First-principles data

crystal, space group, system, theory, remark, result
Si(100)-(2×1) surface with every surface dimer terminated by one Cl per atom, -, "etch step (*Si)2(*SiCl)SiCl + HCl(g) → (*Si)2SiCl2 + *SiHCl (HCl breaking the Si-Si dimer bond), 1.18 nm² supercell", transition-state theory on HSE06-D3(BJ)//r2SCAN+rVV10, r2SCAN+rVV10 missed its lab check on barriers; a lower path may exist, "log10 of the rate of crossing the barrier in s⁻¹ (from the gas at 1 Torr, per free site, 25 °C) -25.1; log10 of the rate of crossing the barrier in s⁻¹ (from the gas at 1 Torr, per free site, 250 °C) -13.2; log10 of the rate of crossing the barrier in s⁻¹ (from the gas at 1 Torr, per free site, 600 °C) -6.8; log10 of the rate constant of crossing the barrier in s⁻¹ (from the adsorbed state, 25 °C) -19.2; log10 of the rate constant of crossing the barrier in s⁻¹ (from the adsorbed state, 250 °C) -6.5"
β-Si₃N₄(0001) with 6.0 OH/nm² and 6.0 NH/nm², -, "reaction O-H* + SiMe2(NMe2)2 → O-SiMe2(NMe2)* + HNMe2 (SiMe2(NMe2)2 = bis(dimethylamino)dimethylsilane), surface cell area 1.50 nm²", rev-vdW-DF2//r2SCAN+rVV10, not checked against measurements; the slab has a lower form, reaction energy (from the separated reactants to the adsorbed products) -1.86 eV; reaction energy (from the separated reactants to the separated products) -1.01 eV; desorption energy of the gaseous product 0.86 eV
an O vacancy near the interface of amorphous HfO2 on amorphous InGaZn4O7, -, "2.0 Å into the amorphous InGaZn4O7 from interface 2, at a site bonded to 1 Ga + 1 In + 2 Zn", HISS, one site in one model; shallow levels aren't counted; the defect moves or rebonds away from this site; includes a wider rearrangement of the stack; a lower structure may be missing, stable charge across the gap of amorphous InGaZn4O7 2 e
*SiH₃SiH₂SiH₂ → *SiH₃SiH₂ + *SiH₂ on the Si-terminated (111) facet of CoSi₂, -, -, rev-vdW-DF2, not checked against measurements; a pose with a barely broken bond is lower; a bond is so stretched that an adsorbate may be little more than its pieces, reaction energy (each species adsorbed separately) -1.06 eV
low quartz (silica), -, "substitutional P impurity at the Si site (PSi), charge 0, spin 1/2, about C2 symmetry, nucleus: P with 4 O at 1.59 to 1.67 Å, part of the defect and with the most spin", r2SCAN on HSE06 geometries, this charge is never the stable one; the isotropic part lacks core polarization, isotropic ³¹P hyperfine coupling a 3125 MHz; axial ³¹P hyperfine coupling b (A∥ = a + 2b) 134 MHz
InGaZnO₄ in a low-density amorphous state at 5.24 g/cm³, -, nearest metal to an H on metal at an O vacancy holding two H (charge +2), r2SCAN, such values missed their lab check; a learned potential made the glass; some sites include a lasting rearrangement of the glass, size of the quadrupole coupling C_Q of ⁷¹Ga (mean over 6 sites where that is Ga) 14.1 MHz; size of the quadrupole coupling C_Q of ⁷¹Ga (lowest of 6 sites where that is Ga) 9.6 MHz; size of the quadrupole coupling C_Q of ⁷¹Ga (highest of 6 sites where that is Ga) 21.3 MHz; scatter (1σ) of the size of the quadrupole coupling C_Q of ⁷¹Ga (over 6 sites where that is Ga) 5.2 MHz
an antiparallel bilayer of SnS2 on ZrS2 in AbC BaC stacking, -, "sites lettered from the bottom, anions in capitals, strained to a common lattice", HSE06-D3(BJ) on r2SCAN+rVV10 geometries, "not checked against measurements; sensitive to the layer spacing, which this method didn't relax", energy relative to AbC AcB stacking 16.00 meV per unit cell
SrPb3, Pm-3m, r2SCAN structure, HSE06, the lattice has imaginary phonons at 295 K in one or more functionals, mean Fermi velocity 10.4 ×10⁵ m/s
reaction Ti(CH3)2Cp2(g) + 3 [Al(CH3)2Cl]2(g) + 13/2 H2(g) → Al3Ti(s) + 3 Al(CH3)Cl2(g) + 2 CpH(g) + 11 CH4(g), -, -, ωB97M-V with measured sublimation enthalpies and rev-vdW-DF2's formation energy of the solid, this method missed its lab check, reaction enthalpy at 298 K -1.84 eV
clean W(110) surface, -, "reaction Hf(NEtMe)4 → Hf(NEtMe)3* + NEtMe* (Hf(NEtMe)4 = tetrakis(ethylmethylamido)hafnium) at a full inhibitor layer of bis(dimethylamino)dimethylsilane (bound by SiMe2(NMe2)2 → SiC4H12N* + C2H6N*; 1.3 per nm²), surface cell area 1.48 nm²", rev-vdW-DF2//r2SCAN+rVV10, "not checked against measurements; the inhibitors move aside, over an unknown barrier", reaction energy (from the separated reactants to the adsorbed products) 1.58 eV
gaseous MnI, -, name: manganese monoiodide, r2SCAN-D4//ωB97X-D3(BJ), not checked against measurements, vertical ionization energy 7.70 eV; adiabatic ionization energy 7.61 eV; adiabatic electron affinity 1.24 eV
a free-standing (111) film of 5 cation layers cut from cubic P-43m ZrO2, -, "at -6% biaxial strain, bare, held to its symmetry", one-shot HSE06 on r2SCAN+rVV10 orbitals and geometries, not checked against measurements, energy of the equally strained crystal that it was cut from relative to the bulk monoclinic (P21/c) phase without strain 284.8 meV per cation
amorphous In-Ga-Zn oxide (In:Ga:Zn = 1:3:6), -, "Ga atom (bonded to 4 O; 3.03 Å from the defect) at interstitial H (charge -1; as H on metal; nearest metals Ga at 1.6 Å, In at 2.4 Å, Zn at 2.9 Å, Ga at 2.9 Å and Ga at 3.0 Å)", HSE06 on r2SCAN geometries, such values missed their lab check; a learned potential made the glass; usually not the lowest form at this charge, quadrupole coupling C_Q of ⁷¹Ga -29.4 MHz
P42/mnm phase of SnO₂ containing 1.7×10²¹ phosphorus atoms per cm³ in place of 6.25% of its tin atoms, -, "periodically repeated neutral dopants, lattice constants fixed at the undoped r2SCAN values, no SOC", TASK on r2SCAN geometries, the same calculation in HSE06 missed its lab check, optical effective mass of the electrons 0.456 m_e; unscreened plasma energy 2.28 eV
clean Cu(111) surface, -, "reaction Ru(EtCp)2 → C14H17Ru* + H* (by C-H scission; Ru(EtCp)2 = bis(ethylcyclopentadienyl)ruthenium) at a full inhibitor layer of CF3COOH (bound by CF3COOH → C2O2F3* + ½ H2; 6.1 per nm²), less one molecule per cell,, 1.48 nm² periodic slab, gas held at 10 Pa", transition-state theory on rev-vdW-DF2//r2SCAN+rVV10, not checked against measurements; with estimated vibrations, log10 of the reverse rate constant in s⁻¹ (250 °C) 12.1; log10 of the reaction probability per collision (250 °C) -10.4
wurtzite-structure GaN with 33.3% of its cation sites occupied by Dy, -, "stress-free, single Ga₃₂Dy₁₆N₄₈ special quasirandom structure, collective polarization reversal through the hexagonal-BN-like intermediate", r2SCAN+rVV10, -, mean travel of the anions relative to the cations 1.184 Å; effective charge of an anion over its travel -3.01 e
GaAu, "Pnma, orthorhombic", "r²SCAN meta-GGA geometry, axes labelled c, a, b from longest to shortest", r2SCAN, -, ballistic conductance per area (across the (111) plane) 0.571 ×10¹⁵ S/m²
amorphous HfO2 on monolayer WS2, -, O atom (bonded to 3 Hf at 2.00 to 2.11 Å; 3.8 Å from the defect's centre; 4.4 Å into the amorphous HfO2 from the interface) at an O dangling bond (backed by three Hf) (charge -1; 2.0 Å into the amorphous HfO2 from the interface) in a stack, HSE06 ΔSCF on HSE06+D3(BJ) geometries, atoms' shifts narrowly missed their lab check; one small model of the interface, core-level O 1s binding-energy shift (relative to the mean line inside the amorphous HfO2 without the defect) -0.15 eV
reaction TaCl5(g) + 13/2 Si2Cl6(g) → TaSi2(s) + 11 SiCl4(g), -, -, CCSD(T) with measured sublimation enthalpies and rev-vdW-DF2's formation energy of the solid, -, reaction enthalpy at 298 K -3.13 eV
NiSi2, -, "(110) surface, fluorite structure, unreconstructed, terrace ending in a whole Si-Ni-Si layer, vicinal to (111), second lowest-energy edge termination in PBEsol at midway chemical potentials, whose least coordinated atom is Ni with 4 neighbours, with 1 fewer Si atom per period than the crystal and its terraces would have", PBEsol, not checked against measurements, work function 4.66 eV
silicon carbide, "P6₃mc, hexagonal", "Ti substituting for Si at the (0001) single Shockley-type stacking fault, (3,1) in Zhdanov notation,, 4H polytype, Zhdanov stacking sequence running towards the silicon face, in the 0 charge state", r2SCAN (VASP), -, relaxation volume (far from the fault) 5.4 Å³
HOCO⁺ + CH₃⁻ channel in the electron-impact ion-pair dissociation of gas-phase AcOH, -, parent molecule: acetic acid, B2GP-PLYP-D3(BJ)//ωB97X-D3(BJ), not checked against measurements, thermochemical threshold energy at 0 K 11.99 eV
RhCl₃/purge/SiHCl₃/purge/H₂/purge sequence for thermal RhSi ALD on MnP-structured RhSi(011) with Si termination (cell axes b < a < c), -, "doses: 10 Pa for 2 s then 100 Pa for 10 s then 100 Pa for 10 s, with 5 s purges", a mean-field microkinetic model on optB88-vdW//rev-vdW-DF2 (worse than guessing on published processes), "this model missed its lab check; growth from the precursor alone may be false; saturation is unsure, as dense layers rebuild the surface; no growth of RhSi; that may be false, as this functional puts deposition too far uphill; not yet steady", net Rh growth per cycle (100 °C) 0.080 atoms/nm²; net Si growth per cycle (100 °C) 0.00 atoms/nm²
RhCl(CO)₂(ads) on B-precovered Rh(111) with an B areal density of 23.8 × 10^14 cm⁻², -, supercell area of 1.01 nm², rev-vdW-DF2, the surface itself rearranges; an adsorbed state may be short-lived; it may split as it lands; the layer has a lower arrangement that the search missed, shortest bond from adsorbate Rh to surface B 2.13 Å; shortest bond from adsorbate Rh to surface Rh 2.65 Å; shortest bond from adsorbate C to surface Rh 1.98 Å; shortest bond from adsorbate Cl to surface B 1.81 Å; longest Rh-C bond length within the adsorbate 2.16 Å; C-O bond length within the adsorbate 1.17 Å